DFT results

At the DD-PBE0 on HSE06 geometries level, a Ge substitutional on Hf in zircon-type hafnium orthosilicate (charge state -1, total spin 1/2, approximate point group C2v) (remark: this charge is never the stable one) shows a sum of Ge atomic spin populations of 0.46 electrons, a sum of Hf atomic spin populations of 0.00 electrons, a sum of O atomic spin populations of 0.51 electrons and a sum of Si atomic spin populations of 0.03 electrons.
At the DD-PBE0 on HSE06 geometries level, a N substitutional on O in rutile germania (charge state 0, total spin 1/2, approximate point group C2v) shows a sum of Ge atomic spin populations of -0.02 electrons, a sum of N atomic spin populations of 0.90 electrons and a sum of O atomic spin populations of 0.12 electrons.
At the PBEsol on HSE06 geometries level, the vacancy-vacancy pair (V_Si–V_Ge) in zinc-blende Si₀.₅Ge₀.₅ (ordered alloy, q = -1, S = 1/2, approximately C1 symmetry) (remark: the ground state is unsure; sensitive to the k-mesh) shows a sum of Ge atomic spin populations of 0.55 electrons and a sum of Si atomic spin populations of 0.45 electrons.
According to PBEsol on HSE06 geometries, the O-Ge pair (Oᵢ–Ge_Si) in low quartz (silicon dioxide) (spin-1/2 center with charge -1 and roughly C1 symmetry) has a sum of Ge atomic spin populations of -0.01 electrons, a sum of O atomic spin populations of 1.02 electrons and a sum of Si atomic spin populations of -0.01 electrons.
At the hybrid DFT (HSE06) level, the vacancy-Ge pair (V_Si–Ge_Si) in β-silicon nitride (spin-1/2 center with charge -1 and roughly C1 symmetry) shows a sum of Ge atomic spin populations of 0.00 electrons, a sum of N atomic spin populations of 0.98 electrons and a sum of Si atomic spin populations of 0.02 electrons.